According to r2SCAN+rVV10, NpPdKSe3 (Cmcm, orthorhombic) has a band centre from the Fermi level (filled shells, Np 5f) of -0.92 eV, an electrons per atom (filled shells, Se 4p) of 4.5 and a band centre from the Fermi level (filled shells, Se 4p) of -2.71 eV. At the r2SCAN+rVV10 level, La5Si2As2 (Cmce, orthorhombic) shows a band centre from the Fermi level (filled shells, As 4s) of -10.54 eV, an electrons per atom (filled shells, As 4p) of 3.7 and a band centre from the Fermi level (filled shells, As 4p) of -2.64 eV. According to r2SCAN+rVV10, Ba2MgAlTe5 (Cmc21) has a band centre from the Fermi level (filled shells, Te 5p) of -1.48 eV. At the DFT-r2SCAN level, In3AsS2 (Immm) shows a band centre from the Fermi level (filled shells, As 4p) of -3.51 eV, an electrons per atom (filled shells, S 3p) of 4.6 and a band centre from the Fermi level (filled shells, S 3p) of -4.10 eV. According to r2SCAN+rVV10, K3Ce3InSe8 (R-3m) has a band centre from the Fermi level (filled shells, In 5s) of -5.71 eV, an electrons per atom (filled shells, In 5p) of 1.6, an electrons per atom (filled shells, Se 4p) of 4.7 and a band centre from the Fermi level (filled shells, Se 4p) of -2.13 eV. At the DFT-r2SCAN level, NiUS3 (Pnma) shows a band centre from the Fermi level (filled shells, S 3p) of -3.71 eV. According to DFT-r2SCAN, CuGa2SeS3 (P1) has a band centre from the Fermi level (filled shells, Se 4p) of -2.57 eV, an electrons per atom (filled shells, S 3p) of 4.6 and a band centre from the Fermi level (filled shells, S 3p) of -2.87 eV. According to r2SCAN+rVV10, La4AuAsTe2 (P2/m) has a band centre from the Fermi level (filled shells, Te 5p) of -3.53 eV.